Calculated properties

When TiPt5P (P4/mmm) is calculated with DFT (PBEsol), the bulk elastic modulus is 249 GPa.